CrNi5 (No. 189)
functional: r2SCAN+SOC
magneto-crystalline anisotropy energy density K_MCA: 0.16 MJ/m³
magnetocrystalline anisotropy energy: 0.016 meV per magnetic atom
μ₀H_K: 0.40 T
magnetic hardness parameter √(K/(μ₀M_s²)): 0.45
upper bound on (BH)_max: 191 kJ/m³

Ni5Ga (No. 65)
functional: r2SCAN+SOC
magneto-crystalline anisotropy energy density K_MCA: 0.084 MJ/m³
magnetocrystalline anisotropy energy: 0.0068 meV per magnetic atom
μ₀H_K: 0.51 T
magnetic hardness parameter √(K/(μ₀M_s²)): 0.78
upper bound on (BH)_max: 34 kJ/m³

W2CrIr9 (No. 123)
functional: r2SCAN+SOC
magneto-crystalline anisotropy energy density K_MCA: 3.64 MJ/m³
magnetocrystalline anisotropy energy: 3.9 meV per magnetic atom

CrPdAu2 (No. 225)
functional: r2SCAN+SOC
magneto-crystalline anisotropy energy density K_MCA: 3.72 MJ/m³
magnetocrystalline anisotropy energy: 1.5 meV per magnetic atom

Co2NiGa (Cmcm)
functional: r2SCAN+SOC
magneto-crystalline anisotropy energy density K_MCA: 0.55 MJ/m³
magnetocrystalline anisotropy energy: 0.078 meV per magnetic atom

Co2TiGa (No. 225)
functional: r2SCAN+SOC
magneto-crystalline anisotropy energy density K_MCA: -0.61 MJ/m³
magnetocrystalline anisotropy energy: -0.093 meV per magnetic atom

Zr8Mn (No. 139)
functional: r2SCAN+SOC
magneto-crystalline anisotropy energy density K_MCA: -0.092 MJ/m³
magnetocrystalline anisotropy energy: -0.12 meV per magnetic atom

LaMnOSe2 (C2/m)
functional: r2SCAN+SOC
magneto-crystalline anisotropy energy density K_MCA: 0.47 MJ/m³
magnetocrystalline anisotropy energy: 0.29 meV per magnetic atom
μ₀H_K: 2.5 T
magnetic hardness parameter √(K/(μ₀M_s²)): 1.60
upper bound on (BH)_max: 45 kJ/m³